Formula, Case, Method, Remark, "O 1s BE (vs. E_vac of the adsorbate-free surface, one-point calibration to experiment) [eV]", XPS chemical shift of O 1s from the substrate component [eV], Initial-state contribution to the O 1s core-level shift relative to the substrate peak [eV], Final-state (screening) contribution to the O 1s binding energy shift from the substrate line [eV]
amorphous HfO2 with 6.7 OH per nm², "surface O atom (bonded to Hf, and to Si of the adsorbate; accepting an H bond from O; level with the adsorbate-free surface's top heavy atom) beside reacted SiH3Cl (split into SiH3 (on O) and Cl (on Hf)), coverage 0.84 per nm²", r²SCAN ΔSCF on r²SCAN+rVV10 geometries, "its lab check passed, but had no case like this; one small patch, and a learned potential made the glass; other products may be lower", 535.79, 1.44, 0.48, 0.96